{"formula": "amorphous In-Ga-Zn-O (In:Ga:Zn = 10:1:1)", "case": "Ga atom (bonded to 4 O; 3.32 Å from the defect) at interstitial H (charge -1; as H on metal; nearest metals In at 1.8 Å, Zn at 2.7 Å, In at 2.9 Å, In at 3.3 Å and Ga at 3.3 Å)", "xc": "r²SCAN", "remark": "not checked against measurements; a learned potential made the glass; the structure isn't a minimum in HSE06; usually not the lowest form at this charge; without the cell's charged background, about 0.2 eV higher per unit of positive charge; with the core hole its sign may differ", "initial-state Ga 1s binding-energy shift (relative to its element's mean in the defect-free film) [eV]": 0.11, "initial-state Ga 1s binding-energy shift (relative to the same atom without the defect) [eV]": -0.28}
{"formula": "amorphous In-Ga-Zn-O (In:Ga:Zn = 2:1:1)", "case": "Ga atom (with a share of the trapped electrons; neighbours O at 1.87, 1.95 and 1.96 Å; nearest metal In at 2.66 Å; 1.62 Å from the defect) at an O vacancy with one H 2.3 Å away (charge -1; as H on metal; the missing O was bonded to 1 In, 1 Ga and 1 Zn; the metals nearest to the vacant site are Ga at 1.6 Å, In at 1.8 Å, Zn at 2.6 Å, Zn at 2.9 Å and Ga at 3.4 Å)", "xc": "r²SCAN", "remark": "not checked against measurements; a learned potential made the glass; metals trap two of the electrons, and in HSE06 such forms are almost never as stable as charge +1; without the cell's charged background, about 0.2 eV higher per unit of positive charge; with the core hole its sign may differ", "initial-state Ga 1s binding-energy shift (relative to its element's mean in the defect-free film) [eV]": 0.05, "initial-state Ga 1s binding-energy shift (relative to the same atom without the defect) [eV]": 0.09}
{"formula": "amorphous In-Ga oxide (In:Ga = 1:5)", "case": "Ga atom (neighbours O at 1.85, 1.87 and 1.89 Å; H at 1.56 Å; nearest metal Ga at 3.05 Å; 1.56 Å from the defect) at an O vacancy holding one H (charge -1; as H on metal; the missing O was bonded to 1 In and 2 Ga; nearest metals Ga at 1.7 Å, In at 1.8 Å, Ga at 2.2 Å, Ga at 3.2 Å and Ga at 3.3 Å)", "xc": "r²SCAN", "remark": "not checked against measurements; a learned potential made the glass; metals trap two of the electrons, and in HSE06 such forms are almost never as stable as charge +1; without the cell's charged background, about 0.2 eV higher per unit of positive charge; with the core hole its sign may differ", "initial-state Ga 1s binding-energy shift (relative to its element's mean in the defect-free film) [eV]": 0.20, "initial-state Ga 1s binding-energy shift (relative to the same atom without the defect) [eV]": 0.06}
{"formula": "amorphous In-Ga-Zn-O (In:Ga:Zn = 1:4:1)", "case": "Ga atom (bonded to 4 O; 3.63 Å from the defect) at an O vacancy (charge 0; the missing O was bonded to 3 Ga; nearest metals Ga at 1.5 Å, Ga at 1.7 Å, Ga at 2.5 Å, Ga at 3.3 Å and Ga at 3.5 Å)", "xc": "r²SCAN", "remark": "not checked against measurements; a learned potential made the glass; with the core hole its sign may differ", "initial-state Ga 1s binding-energy shift (relative to its element's mean in the defect-free film) [eV]": 0.43, "initial-state Ga 1s binding-energy shift (relative to the same atom without the defect) [eV]": -0.02}
{"formula": "amorphous Ga-Zn oxide (Ga:Zn = 5:1)", "case": "Ga atom (bonded to 5 O; 3.78 Å from the defect) at an O vacancy (charge +2; the missing O was bonded to 2 Ga and 1 Zn; nearest metals Ga at 1.6 Å, Ga at 2.4 Å, Zn at 2.8 Å, Ga at 3.4 Å and Ga at 3.6 Å)", "xc": "r²SCAN", "remark": "not checked against measurements; a learned potential made the glass; without the cell's charged background, about 0.2 eV higher per unit of positive charge; with the core hole its sign may differ", "initial-state Ga 1s binding-energy shift (relative to its element's mean in the defect-free film) [eV]": 0.30, "initial-state Ga 1s binding-energy shift (relative to the same atom without the defect) [eV]": 0.25}
{"formula": "amorphous ternary oxide containing gallium and zinc in a mole ratio of 1 to 2", "case": "Ga atom (bonded to 4 O; 3.08 Å from the defect) at an O vacancy holding two H (charge 0; as two H on metals; the missing O was bonded to 1 Ga and 3 Zn; nearest metals Zn at 2.0 Å, Ga at 2.2 Å, Zn at 2.3 Å, Zn at 2.3 Å and Ga at 3.3 Å)", "xc": "r²SCAN", "remark": "not checked against measurements; a learned potential made the glass; with the core hole its sign may differ", "initial-state Ga 1s binding-energy shift (relative to its element's mean in the defect-free film) [eV]": -0.08, "initial-state Ga 1s binding-energy shift (relative to the same atom without the defect) [eV]": -0.15}
{"formula": "amorphous InGaZnO₄", "case": "Ga atom (bonded to 4 O; 3.92 Å from the defect) at an O vacancy with one H 4.0 Å away (charge -1; as H on metal; the missing O was bonded to 1 In, 1 Ga and 1 Zn; the metals nearest to the vacant site are Ga at 1.4 Å, In at 1.7 Å, Zn at 2.2 Å, Zn at 3.3 Å and In at 3.5 Å)", "xc": "r²SCAN", "remark": "not checked against measurements; a learned potential made the glass; metals trap two of the electrons, and in HSE06 such forms are almost never as stable as charge +1; without the cell's charged background, about 0.2 eV higher per unit of positive charge; with the core hole its sign may differ", "initial-state Ga 1s binding-energy shift (relative to its element's mean in the defect-free film) [eV]": 0.16, "initial-state Ga 1s binding-energy shift (relative to the same atom without the defect) [eV]": 0.07}
{"formula": "amorphous In-Ga-Zn oxide (In:Ga:Zn = 1:3:2)", "case": "Ga atom (bonded to 4 O; 3.20 Å from the defect) at an O vacancy with one H 3.9 Å away (charge -1; as H on metal; the missing O was bonded to 1 Ga and 3 Zn; the metals nearest to the vacant site are Ga at 1.6 Å, Zn at 1.6 Å, Ga at 2.0 Å, Ga at 3.2 Å and Ga at 3.3 Å)", "xc": "r²SCAN", "remark": "not checked against measurements; a learned potential made the glass; it may ionize in a larger cell; metals trap two of the electrons, and in HSE06 such forms are almost never as stable as charge +1; without the cell's charged background, about 0.2 eV higher per unit of positive charge; with the core hole its sign may differ", "initial-state Ga 1s binding-energy shift (relative to its element's mean in the defect-free film) [eV]": -0.17, "initial-state Ga 1s binding-energy shift (relative to the same atom without the defect) [eV]": -0.04}